Computed values

r2SCAN+rVV10 predicts that AgGaTe2 (110) (I-42d) on top of BaSnF6 (01-12) (R-3) has an interface separation energy of 0.266 J/m2, a smallest cross-interface atomic separation of 2.02 Å and an interfacial dipole of -0.250 eV.
r2SCAN+rVV10 with HSE06 band edges predicts that the InSb (110) (F-43m)/BaSnO3 (110) (Pm-3m) interface, coincidence cell 2 has a valence band discontinuity ΔE_v (positive if higher in InSb) of 2.32 eV and a conduction band discontinuity ΔE_c (positive if higher in InSb) of -0.177 eV.
r2SCAN+rVV10 predicts that La2SnSe [R-3m, No. 166] has an atomic volume of 32.0 Å³/atom.
r²SCAN gives a (20-21) slab of D019 Mn3Ge an E_vac − E_F of 4.21 eV.
a dielectric-dependent hybrid with spin–orbit coupling gives the β-Al1.25In0.5Ga0.25O3/β-AlGaO3 interface on β-Ga2O3(−201) (remark: this method failed a lab check: barrier for holes) a valence band discontinuity ΔE_v (positive if higher in β-Al1.25In0.5Ga0.25O3) of 0.270 eV.
r²SCAN gives TiMoP [P-62m, No. 189] a bulk modulus of 219 GPa.
HSE06 with spin–orbit coupling predicts that InP/InP0.75Sb0.25 on InP(001) has a conduction band discontinuity ΔE_c (positive if higher in InP0.75Sb0.25) of -0.0571 eV, a valence band discontinuity ΔE_v (positive if higher in InP) of -0.618 eV, a calculated energy gap of InP of 1.38 eV and a calculated energy gap of InP0.75Sb0.25 of 0.709 eV.
HSE06 predicts that Ba3Sn2P4 [P21/c] has a min[E_CB2(k) − E_CB1(k)] for k near the CBM (HSE06, up to 5 eV) of 0.04 eV.
r2SCAN+rVV10 with HSE06 band edges gives the HfPdSn (110) (F-43m)/Na2O (110) (Fm-3m) interface a valence band discontinuity ΔE_v (positive if higher in HfPdSn) of 3.04 eV and a conduction band discontinuity ΔE_c (positive if higher in HfPdSn) of 0.0285 eV.
r2SCAN+rVV10 gives Pmmn Ag3Sn(100) on Fm-3m Na2S(111) a smallest cross-interface atomic separation of 2.72 Å and an interfacial dipole of 1.59 eV.
HSE06 with r2SCAN's spin-orbit shift gives the SrFI/ZrSe2 vdW heterojunction a calculated energy gap of ZrSe2 of 1.08 eV and a calculated energy gap of SrFI of 5.42 eV.
r2SCAN+rVV10 with HSE06 band edges predicts that P-6m2 MoC(10-10) on C2/c MgGeO3(110), fit 2 (remark: this method failed a lab check: a barrier's change between two metals on one substrate) has an n-SBH of 0.340 eV and a p-SBH of 4.25 eV.
r²SCAN gives a Gd contact to ZnTe (110) an interfacial energy σ of -2.41 J/m2.
r2SCAN+rVV10 predicts that Amm2 La4O4Se3(100) on Fm-3m SrS(100) has an interface separation energy of 0.687 J/m2, a smallest cross-interface atomic separation of 2.60 Å and an interfacial dipole of 0.0761 eV.
r2SCAN+rVV10 with HSE06 band edges predicts that the MgF2 (110) (P4_2/mnm)/TbNiSb (110) (F-43m) interface (remark: 4f levels left out) has a valence band discontinuity ΔE_v (positive if higher in MgF2) of -7.32 eV and a conduction band discontinuity ΔE_c (positive if higher in MgF2) of 1.87 eV.
r2SCAN+rVV10 gives Hf2Si (001) (I4/mcm) on top of V3S (110) (I-42m) an interface separation energy of 3.42 J/m2, a smallest cross-interface atomic separation of 2.57 Å and a ΔΦ (Hf2Si relative to V3S) of 0.669 eV.